{"compound": "substitutional F on one Al site 4.7 Å below the Al-terminated θ-CuAl2(001) surface", "system": "F displaced from the lattice site after relaxation", "method": "rev-vdW-DF2", "height of F above the clean surface's top atoms [Å]": -6.27, "displacement of F from the lattice site [Å]": 1.96, "distance from F to the nearest Al [Å]": 1.86, "Bader charge of F [e]": -1.02, "largest displacement of a host atom [Å]": 0.37}
{"compound": "Si-terminated CoSi2(111) slab with one F atom substituted for Si in its uppermost atomic plane", "method": "rev-vdW-DF2", "height of F above the clean surface's top atoms [Å]": 0.30, "displacement of F from the lattice site [Å]": 0.72, "distance from F to the nearest Co [Å]": 2.10, "distance from F to the nearest Si [Å]": 2.41, "Bader charge of F [e]": -0.70, "largest displacement of a host atom [Å]": 0.09}
{"compound": "substitutional F on the Si site 4.6 Å below the Si/Ti-terminated C54-TiSi2(131) surface", "system": "shortest axis a, longest axis c", "method": "rev-vdW-DF2", "height of F above the clean surface's top atoms [Å]": -4.61, "displacement of F from the lattice site [Å]": 0.57, "distance from F to the nearest Ti [Å]": 2.05, "Bader charge of F [e]": -0.79, "largest displacement of a host atom [Å]": 0.24}